First-principles data

r2SCAN+U predicts that NiAl2HfO6 (R3, #146) has a largest local moment of 1.68 Bohr magnetons, a net magnetization of 0.00 T and an energy by which FM order is favored over the best competing order of -0.7 meV per magnetic atom.
r²SCAN gives Zr4NiPd11 (Amm2, #38) a ρ_calc of 10.50 g/cm3, an energy above the convex hull of competing phases of 14 meV/atom, an atomisation energy per atom of 5.33 eV per atom and a Fermi-level density of states of 0.19 per eV per atom.
the study of adsorption in HSE06 (starting from r2SCAN's structures) predicts that AgCuSiS3(010) surface (Cc, #9) (slab: large) has a CO adsorption energy (HSE06) of -0.23 eV.
r²SCAN predicts that Bi4Si3Se12 (I-43d, #220) has a ρ_calc of 5.53 g/cm3, an energy above the convex hull of competing phases of 180 meV/atom and an atomisation energy per atom of 3.11 eV per atom.
Experimentally, ZnSiO3 (ilmenite, R-3) has a density of 5.253 g/cm³ (X-ray density, powder X-ray diffraction). r²SCAN gives clinopyroxene ZnSiO3 (C2/c, #15) a ρ_calc of 4.24 g/cm3, an energy above the convex hull of competing phases of 28 meV/atom and an atomisation energy per atom of 5.40 eV per atom.
r²SCAN predicts that CoIr2B2 (R-3m) has a computed E_g of 0.00 eV.
r²SCAN predicts that Lu2Be17 (R-3m, #166) has a bulk modulus B of 113 GPa.
r²SCAN predicts that LaTcRuSi2 (I-4m2, #119) has an E_form of -0.79 eV per atom.